* Al4SeS3H4 (P1): DFT (r2SCAN) (remark: doubtful: it includes the strain energy of another functional's geometry) mixing enthalpy with respect to P1 AlSeH and P1 AlSH 3.740 meV per atom